Calculated properties

anatase TiO2 (I41/amd) with a 3.12% H fraction on the O sublattice (1.8×10²¹ cm⁻³), neutral dopants in a periodic supercell, undoped r2SCAN lattice parameters, without SOC / TASK on r2SCAN geometries (remark: the same calculation in HSE06 missed its lab check) / optical effective mass along c (undoped host with as many electrons in rigid bands): 13.3 m_e / optical effective mass perpendicular to c (undoped host with as many electrons in rigid bands): 0.774 m_e
Ce_Ga-doped α-Ga2O3 (R-3c) at 3.12% Ga-site occupancy (1.3×10^21 cm^-3), neutral dopants in a periodic supercell, undoped r2SCAN lattice parameters, without SOC / LAK on r2SCAN geometries (remark: the same calculation in HSE06 missed its lab check; dopant states pin the Fermi level, so the carrier count is an estimate) / optical effective mass along c (undoped host with as many electrons in rigid bands): 0.298 m_e / optical effective mass perpendicular to c (undoped host with as many electrons in rigid bands): 0.287 m_e
wurtzite CdS (P63mc) with Ga on 2.78% of the Cd sites (5.5×10²⁰ cm⁻³), periodic array of neutral dopants, at the undoped r2SCAN+rVV10 lattice, no spin-orbit coupling / TASK on r2SCAN geometries (remark: the same calculation in HSE06 missed its lab check) / optical effective mass along c (undoped host with as many electrons in rigid bands): 0.366 m_e / optical effective mass perpendicular to c (undoped host with as many electrons in rigid bands): 0.413 m_e